{"compound": "Mg2Ag5Ga2", "space_group": "C2/c", "method": "DFT (r2SCAN)", "Ag–Ga nearest-neighbor distance [angstrom]": 2.68, "Mg–Ag nearest-neighbor distance [angstrom]": 2.75}
{"compound": "Cu6Zn5Ga", "space_group": "Cmmm", "method": "DFT (r2SCAN)", "Cu–Zn nearest-neighbor distance [angstrom]": 2.52, "Cu–Ga nearest-neighbor distance [angstrom]": 2.53}
{"compound": "C18H14N4OS", "space_group": "P21", "method": "r²SCAN+rVV10", "C–H nearest-neighbor distance [angstrom]": 1.08, "C–O nearest-neighbor distance [angstrom]": 1.22, "C–N nearest-neighbor distance [angstrom]": 1.29, "distance between nearest carbon atoms [angstrom]": 1.38, "distance between nearest nitrogen atoms [angstrom]": 1.39, "C–S nearest-neighbor distance [angstrom]": 1.66}
{"compound": "C10H20Cl2N4Pd", "space_group": "P2_1/c", "method": "r²SCAN+rVV10", "H–C nearest-neighbor distance [angstrom]": 1.08, "N–C nearest-neighbor distance [angstrom]": 1.30, "N–Pd nearest-neighbor distance [angstrom]": 2.03, "Pd–Cl nearest-neighbor distance [angstrom]": 2.32}
{"compound": "FeCo4Ga3", "space_group": "P4/mmm", "method": "DFT (r2SCAN)", "Fe–Co nearest-neighbor distance [angstrom]": 2.45, "Co–Ga nearest-neighbor distance [angstrom]": 2.48}
{"compound": "Y5GaS5", "space_group": "C2/m", "method": "DFT (r2SCAN)", "Y–S nearest-neighbor distance [angstrom]": 2.73, "Y–Ga nearest-neighbor distance [angstrom]": 2.79}
{"compound": "Ni2MnSe6", "space_group": "C2/m", "method": "r²SCAN+rVV10", "Ni–Se nearest-neighbor distance [angstrom]": 2.36, "Mn–Se nearest-neighbor distance [angstrom]": 2.47}
{"compound": "FeNi9Pt2", "space_group": "P4/mmm", "method": "DFT (r2SCAN)", "Fe–Ni nearest-neighbor distance [angstrom]": 2.47, "distance between nearest nickel atoms [angstrom]": 2.47, "Ni–Pt nearest-neighbor distance [angstrom]": 2.54}
{"compound": "RaSr2MgSi2O8", "space_group": "P-3m1", "method": "DFT (r2SCAN)", "Si–O nearest-neighbor distance [angstrom]": 1.61, "Mg–O nearest-neighbor distance [angstrom]": 2.08, "Sr–O nearest-neighbor distance [angstrom]": 2.43, "Ra–O nearest-neighbor distance [angstrom]": 2.86}
{"compound": "CaCu6Sn6", "space_group": "Immm", "method": "DFT (r2SCAN)", "Cu–Sn nearest-neighbor distance [angstrom]": 2.74, "Ca–Sn nearest-neighbor distance [angstrom]": 3.04}
{"compound": "Rb2LiAlCl6", "space_group": "Fm-3m", "method": "r²SCAN+rVV10", "Al–Cl nearest-neighbor distance [angstrom]": 2.33, "Li–Cl nearest-neighbor distance [angstrom]": 2.56, "Rb–Cl nearest-neighbor distance [angstrom]": 3.46}
{"compound": "C10H17NO3S", "space_group": "P-1", "method": "r²SCAN+rVV10", "H–N nearest-neighbor distance [angstrom]": 1.03, "C–H nearest-neighbor distance [angstrom]": 1.08, "distance between nearest carbon atoms [angstrom]": 1.39, "O–S nearest-neighbor distance [angstrom]": 1.46}
{"compound": "Ti3Co2Pt", "space_group": "P4/mmm", "method": "DFT (r2SCAN)", "Ti–Co nearest-neighbor distance [angstrom]": 2.59, "Ti–Pt nearest-neighbor distance [angstrom]": 2.71}
{"compound": "SrCaPtZn", "space_group": "Amm2", "method": "DFT (r2SCAN)", "Pt–Zn nearest-neighbor distance [angstrom]": 2.54, "Ca–Zn nearest-neighbor distance [angstrom]": 3.05, "Sr–Pt nearest-neighbor distance [angstrom]": 3.21}
{"compound": "Sr3CoNbO7", "space_group": "I4_1cd", "method": "r²SCAN+U", "Co–O nearest-neighbor distance [angstrom]": 1.86, "Nb–O nearest-neighbor distance [angstrom]": 1.89, "Sr–O nearest-neighbor distance [angstrom]": 2.34}
{"compound": "CrMnAs2", "space_group": "Pmma", "method": "DFT (r2SCAN)", "Cr–As nearest-neighbor distance [angstrom]": 2.57, "Mn–As nearest-neighbor distance [angstrom]": 2.59}